DFT results

Within PET-OMat-S (machine-learned potential), zinc telluride (space group F-43m) (+1% isotropic strain within the (110) plane) is found to have an E_strain of 1.473 meV per atom and an average in-plane stress (tensile positive) of 0.771 GPa.
Cs2SnBrI5 (space group I4mm) (+1.2% biaxial strain in the (001) plane) was studied in PBEsol, where its E_strain equals 0.433 meV per atom and its average in-plane stress (tensile positive) equals 0.158 GPa.
LiCuS2 (space group Pnnm) (-4.5% biaxial strain in the (010) plane, other dimensions held) was studied in vdW-DF2, where its E_strain equals 26.45 meV per atom and its average in-plane stress (tensile positive) equals -5.657 GPa.
Ti2Pt3Se10 (space group P-3m1) (+2.4% biaxial strain in the (0001) plane) was studied in PBE+D3(BJ), where its E_strain equals 11.37 meV per atom and its average in-plane stress (tensile positive) equals 3.643 GPa.
Within SevenNet-l3i5 (machine-learned potential), tantalum heminitride (space group P-3m1) (-3.6% strain along [0001], no Poisson relaxation) is found to have an E_strain of 22.78 meV per atom and a longitudinal stress in uniaxial tension (+) or compression (−) of -15.48 GPa.
the magnesium indium vanadium oxide Mg2InVO6 (space group Cc) (+1% isotropic strain within the (001) plane) was studied in PET-OMAD-S (machine-learned potential), where its E_strain equals 1.168 meV per atom and its average in-plane stress (tensile positive) equals 1.548 GPa.
Within PET-OMat-S+D3(BJ) (machine-learned potential), the hafnium tin sulfide HfSn3S8 (space group R-3m) (uniaxially strained by -1% along [1-100]) is found to have an E_strain of 0.451 meV per atom and a longitudinal stress in uniaxial tension (+) or compression (−) of -0.656 GPa.
Within MACE-MPA-0 (machine-learned potential), the lanthanum cadmium indium carbide La6CdInC2 (space group P4/mmm) (+2.4% isotropic strain within the (110) plane) is found to have an E_strain of 8.426 meV per atom and an average in-plane stress (tensile positive) of 1.990 GPa.